Calculations on aqueous [TeO(HO2)2(OH)3]⁻ (octahedral, singlet, ligand bound by 2 O, protonated at O ×2; ligand, in any protonation state: peroxide) with B3LYP-D4/C-PCM with 12 explicit outer waters yield a mean Te–O_ligand bond distance of 2.072 angstrom, a mean Te–O(oxido) bond length of 1.883 angstrom, an average Te–O(hydroxide) bond length of 1.974 angstrom, a number of solute–H···OH₂ hydrogen bonds to the outer waters of 3 and a count of accepted hydrogen bonds from outer-sphere water of 7.